Calculated properties

According to PBEsol on HSE06 geometries, the C–Ca complex (CO–CaHf) in m-HfO2 (charge -1, spin 1/2, on the O site with 3 Hf at a mean 2.08 Å, about C1 symmetry, nucleus: O with 4 Hf at 2.11 to 2.23 Å, 2.69 Å from the atom with the most spin) has an isotropic part of the ¹⁷O hyperfine tensor of -4.77 MHz, a uniaxial hyperfine constant b of the oxygen-17 nucleus (A∥ = a + 2b) of -2.04 MHz, a ¹⁷O quadrupolar coupling constant C_Q of -0.83 MHz and a Voronoi atomic spin population ρ of 0.014 electrons.

According to r²SCAN ΔSCF on r²SCAN+rVV10 geometries, a C atom (in C14H18Ru; bonded to H, 2 C and Ru; one of 4 alike) of reacted Ru(EtCp)2 (rearranged) on bare Ru(0001) (coverage 0.99 per nm²) (remark: not checked against measurements; other products may be lower) has a core-level C 1s binding-energy shift (relative to C bonded to H, 2 C and Ru in gaseous Ru(EtCp)2, a mean over 8 such atoms, after adding the adsorbate-free surface's work function) of -0.30 eV, an initial-state part of the C 1s shift (relative to C bonded to H, 2 C and Ru in gaseous Ru(EtCp)2, a mean over 8 such atoms, after adding the adsorbate-free surface's work function) of 1.82 eV and a final-state (screening) part of the C 1s shift (relative to C bonded to H, 2 C and Ru in gaseous Ru(EtCp)2, a mean over 8 such atoms, after adding the adsorbate-free surface's work function) of -2.12 eV.

At the harmonic transition-state theory on RPBE//rev-vdW-DF2 level, the reaction Co(EtCp)2* → Co(cyclo[C(CHCH3)CHCHCHCH])(EtCp)* + H* on Si-terminated CoSi2(111) precovered with 16.1 Si per nm² (1.49 nm² cell) (remark: may be too fast, as any rise to the separated fragments isn't counted) shows a log10 of the rate constant of the forward reaction in s⁻¹ at 200 °C of 0.8, a log10 of the rate constant of the forward reaction in s⁻¹ at 300 °C of 2.9, a log10 of the rate constant of the forward reaction in s⁻¹ at 400 °C of 4.4 and a log10 of the reactive uptake coefficient per gas-surface collision at T = 300 °C of -14.2.

At the rev-vdW-DF2 level, CH2C(O)CHCCH on Al/Ru-terminated RuAl(110) shows a nearest surface Ru distance from adsorbate C of 2.04 angstrom, a nearest surface Al distance from adsorbate C of 2.22 angstrom, a nearest surface Al distance from adsorbate O of 1.87 angstrom, a nearest surface Ru distance from adsorbate O of 2.31 angstrom, a max. C-C bond length (adsorbate) of 1.46 angstrom and a d(C–O) in the adsorbate of 1.38 angstrom.

At the r²SCAN+rVV10 level, a gain peak (mostly the antisymmetric deformation of CH3 bonded to N) in the infrared difference spectrum (after less before, reacting groups only, field normal to the surface, 20 cm-1 line width) of the step O-SiMe3* + SiH(NMe2)3 → O-SiH(NMe2)2* + SiMe3(NMe2) (earlier: SiMe3(NMe2) binds at O-H and loses NMe2 as HNMe2) on α-cristobalite SiO2(101) with a single-silanol density of 4.9 nm⁻² (1.6 nm² cell) (remark: such values missed their lab check in r2SCAN+rVV10; the product may have lower forms) shows a ν̃_harm of 1506 cm^-1.

According to r²SCAN, a Zn atom (bonded to 4 O; 3.56 Å from the defect) at an O vacancy holding one H (charge +1; as H on metal; the missing O was bonded to 4 Zn; nearest metals Zn at 1.9 Å, Zn at 2.0 Å, Zn at 2.2 Å, Zn at 2.3 Å and Zn at 2.7 Å) in amorphous ternary oxide containing indium and zinc in a mole ratio of 1 to 5 (remark: such values missed their lab check; a learned potential made the glass) has a ⁶⁷Zn C_Q of 17.0 MHz and a η (EFG) of 0.53.

At the r²SCAN level, substitutional Re on the Al site (ReAl) in alpha-Al2O3 (net spin 2 μB at charge +2 and 3 μB at charge +1) (remark: such values missed their lab check) shows a PL band width W(0 K) for electron capture by the +2 state of 0.73 eV.

At the HSE06 (partly with r²SCAN force constants) + T-matrix and Boltzmann transport level, a substitutional S atom (SSi) in diamond cubic Si [Fd-3m, No. 227] (neutral, 1e20 defects/cm³) (remark: the same calculation in r2SCAN missed its lab check; rough, as its electronic state depends on the k-points; the force constants are rough) shows a decrease in the lattice contribution to the thermal conductivity at room temperature of 65 % and an added lattice thermal resistivity Δ(1/κ_L) at room temperature of 11 m K/kW.

According to PBEsol ΔSCF on r²SCAN+rVV10 geometries, a C atom (in C13H17HfO; bonded to 3 C and Hf; one of 2 alike) of reacted Hf(MeCp)2Me(OMe) (split into C13H17HfO (on Mo and O) and CH3 (on Mo)) on Mo(110) with half a monolayer of O adsorbed at three-fold hollows in a (2×1) pattern (coverage 0.55 per nm²) (remark: its lab check passed, but had no case like this; other products may be lower) has a C 1s BE (vs. E_F, one-point calibration to experiment) of 285.00 eV.

According to DD-PBE0 on HSE06 geometries, Sr on Zr's site next to Ta on Zr's site in monoclinic ZrO2 [P21/c] (charge 0, spin 1/2, about C1 symmetry, nucleus: Ta with 7 O at 1.86 to 2.26 Å, part of the defect, 3.92 Å from the atom with the most spin) (remark: this charge is never the stable one) has a Voronoi atomic spin population ρ of 0.000 electrons.

At the LC-ωPBE-D3(BJ)/SMD//B3LYP-D4 level, water attack on the Ge-H bond of the Ge(SiH3)3-H cluster (model for SiGe), aided by NH3, in aqueous solution (3 further explicit waters, etchant at 1 mol/L, direct path with no adduct) (remark: this method missed its lab check; the change with temperature is unreliable; ωB97M-V's barriers for Ge and SiGe are far above those from measured etch rates) shows a log10 of the reaction rate per bond in 1/s from the Eyring equation at 80 °C with 1 M etchant of -10.0.

According to r²SCAN+rVV10, the band of the rock of NH2 bonded to Al and Hf (mixed with the antisymmetric Al-N stretch of NH bonded to three Al; one mode per cell) at the reacting site after the step N-H* + N-Hf(NH2)3* → (N)2Hf(NH2)2* + NH3 (earlier: HfCl4 binds at N-H and loses Cl as HCl, then NH3 replaces the grafted group's Cl with NH2, releasing HCl (three times)) on AlN(10-10), with one NH2 on each top Al and one H on each top N (0.9 nm² cell) (remark: the product may have lower forms) has a ν̃_harm of 662 cm^-1.